Computed values

DFT-HSE06 run on tetragonal Au1 Ni1 (space group P4/nmm) (remark: doubtful: the cell isn't fully relaxed) finished: density of states within about 0.2 eV of the Fermi energy = 0.320 states/eV per atom, spin polarisation near the Fermi level = -35.62 %, maximum local spin moment = 1.041 μB
r²SCAN+rVV10 run on tetragonal Cu1 O2 P2 Y2 Zn1 (space group P-4m2) finished: density of states within about 0.2 eV of the Fermi energy = 0.216 states/eV per atom
r²SCAN+rVV10 run on rhombohedral Se3 Si2 (space group R-3m) finished: density of states within about 0.2 eV of the Fermi energy = 0.272 states/eV per atom
N12 run on orthorhombic Al1 V2 (space group Fmmm) finished: density of states within about 0.2 eV of the Fermi energy = 0.935 states/eV per atom, avg. Fermi velocity vF = 2.891 10⁵ m/s, unscreened plasma energy averaged over polarisation directions = 4.371 eV, direction-averaged ρλ = 9.950 10⁻¹⁶ Ω m²
DFT-r2SCAN run on SrLaAg2Ga2 (space group P-3m1), +2.4% uniaxial strain along [11-20], other dimensions held finished: density of states within about 0.2 eV of the Fermi energy = 0.866 states/eV per atom
DFT-PBEsol run on orthorhombic Ti3 Zr1 (space group Cmmm) finished: density of states within about 0.2 eV of the Fermi energy = 1.677 states/eV per atom, avg. Fermi velocity vF = 3.367 10⁵ m/s, unscreened plasma energy averaged over polarisation directions = 5.696 eV, direction-averaged ρλ = 5.739 10⁻¹⁶ Ω m²
DFT-PBEsol run on hexagonal Cu1 Ga1 Mn1 (space group P63/mmc), +2.4% (11-20) biaxial strain, out-of-plane dimension fixed finished: density of states within about 0.2 eV of the Fermi energy = 0.616 states/eV per atom, spin polarisation near the Fermi level = -36.04 %, maximum local spin moment = 3.073 μB, E_strain = 13.54 meV/atom, mean biaxial stress (tension positive) = 6.528 GPa
DFT-PBEsol run on niobium gallium carbide MAX phase (space group P63/mmc), +2.4% (10-10) biaxial strain, out-of-plane dimension fixed finished: density of states within about 0.2 eV of the Fermi energy = 0.455 states/eV per atom, E_strain = 21.59 meV/atom, mean biaxial stress (tension positive) = 9.527 GPa